First-principles data

- tetragonal CsKNp2O7 [P4/mmm, No. 123]: r2SCAN+U largest local spin moment inside an integration sphere 0.99 Bohr magnetons
- orthorhombic ZnNiPtO4 [Imma, No. 74]: r2SCAN+U largest local spin moment inside an integration sphere 1.69 Bohr magnetons, energy difference E_non-AM − E_AM between the most stable non-altermagnetic and altermagnetic orders -9.9 meV per magnetic atom
- CrVO4-type titanium(III) orthophosphate [Cmcm, No. 63]: r2SCAN+U largest local spin moment inside an integration sphere 0.70 Bohr magnetons, splitting between spin-up and spin-down bands averaged over the top 1 eV of filled states 0.001 eV, mean spin-splitting energy over the first 1 eV of the unoccupied bands 0.006 eV, energy difference E_non-AM − E_AM between the most stable non-altermagnetic and altermagnetic orders -0.5 meV per magnetic atom
- orthorhombic Sr2ZnUS5 [Cmc2_1, No. 36]: r2SCAN largest local spin moment inside an integration sphere 1.89 Bohr magnetons, energy difference E_non-AM − E_AM between the most stable non-altermagnetic and altermagnetic orders -0.8 meV per magnetic atom
- trigonal Ga4Cr2O9 [P-3c1, No. 165]: r2SCAN+U largest local spin moment inside an integration sphere 2.42 Bohr magnetons, energy difference E_non-AM − E_AM between the most stable non-altermagnetic and altermagnetic orders -2.9 meV per magnetic atom
- monoclinic V3OF5 [C2/m, No. 12]: r2SCAN+U largest local spin moment inside an integration sphere 2.23 Bohr magnetons
- orthorhombic Ga2CrSbO8 [Cmmm, No. 65]: r2SCAN+U largest local spin moment inside an integration sphere 1.12 Bohr magnetons
- hexagonal Na6MnSe4 [P6_3mc, No. 186]: r2SCAN+rVV10 largest local spin moment inside an integration sphere 4.21 Bohr magnetons, energy difference E_non-AM − E_AM between the most stable non-altermagnetic and altermagnetic orders -0.9 meV per magnetic atom
- LiCa2Mn2Si5O14(OH) [P-1]: r2SCAN+U largest local spin moment inside an integration sphere 4.24 Bohr magnetons
- monoclinic Na2TcBr6 [P2_1/c, No. 14]: r2SCAN+rVV10 largest local spin moment inside an integration sphere 2.20 Bohr magnetons, splitting between spin-up and spin-down bands averaged over the top 1 eV of filled states 0.021 eV, mean spin-splitting energy over the first 1 eV of the unoccupied bands 0.006 eV, energy difference E_non-AM − E_AM between the most stable non-altermagnetic and altermagnetic orders 0.0 meV per magnetic atom
- orthorhombic ZrFeAl3 [Pnma, No. 62]: r2SCAN largest local spin moment inside an integration sphere 1.82 Bohr magnetons, energy difference E_non-AM − E_AM between the most stable non-altermagnetic and altermagnetic orders -61 meV per magnetic atom
- orthorhombic CaLaFeO4 [C222_1, No. 20]: r2SCAN+U largest local spin moment inside an integration sphere 3.86 Bohr magnetons, splitting between spin-up and spin-down bands averaged over the top 1 eV of filled states 0.022 eV, mean spin-splitting energy over the first 1 eV of the unoccupied bands 0.010 eV, energy difference E_non-AM − E_AM between the most stable non-altermagnetic and altermagnetic orders 0.2 meV per magnetic atom
- tetragonal KCmS4 [P4/nbm, No. 125]: r2SCAN largest local spin moment inside an integration sphere 6.74 Bohr magnetons
- Cu(O2)F [Pmn21]: r2SCAN largest local spin moment inside an integration sphere 0.51 Bohr magnetons, splitting between spin-up and spin-down bands averaged over the top 1 eV of filled states 0.069 eV, mean spin-splitting energy over the first 1 eV of the unoccupied bands 0.049 eV, energy difference E_non-AM − E_AM between the most stable non-altermagnetic and altermagnetic orders 3.8 meV per magnetic atom
- monoclinic Ba4InIr3O12 [C2/m, No. 12]: r2SCAN largest local spin moment inside an integration sphere 0.47 Bohr magnetons
- tetragonal NbV2Sb [P4_2/mmc, No. 131]: r2SCAN largest local spin moment inside an integration sphere 0.68 Bohr magnetons
- hexagonal Zr3CoIr2Al3 [P-62m, No. 189]: r2SCAN largest local spin moment inside an integration sphere 0.58 Bohr magnetons
- monoclinic CrCoP2 [P2_1/m, No. 11]: r2SCAN largest local spin moment inside an integration sphere 2.49 Bohr magnetons
- monoclinic Sr2MnBr6 [P2_1/c, No. 14]: r2SCAN+U+rVV10 largest local spin moment inside an integration sphere 4.52 Bohr magnetons, splitting between spin-up and spin-down bands averaged over the top 1 eV of filled states 0.012 eV, mean spin-splitting energy over the first 1 eV of the unoccupied bands 0.008 eV, energy difference E_non-AM − E_AM between the most stable non-altermagnetic and altermagnetic orders 0.2 meV per magnetic atom
- Ra4Cu2Sc2O9 [Fmmm]: r2SCAN+U largest local spin moment inside an integration sphere 0.43 Bohr magnetons
- ZrCoZn2 [Cmcm]: r2SCAN largest local spin moment inside an integration sphere 1.03 Bohr magnetons
- ScCoPdIn [F-43m]: r2SCAN largest local spin moment inside an integration sphere 1.66 Bohr magnetons
- triclinic Gd4Hf3O12 [P-1, No. 2]: r2SCAN largest local spin moment inside an integration sphere 6.85 Bohr magnetons
- tetragonal CrSnVO6 [P4_2nm, No. 102]: r2SCAN+U largest local spin moment inside an integration sphere 2.36 Bohr magnetons, energy difference E_non-AM − E_AM between the most stable non-altermagnetic and altermagnetic orders -7.3 meV per magnetic atom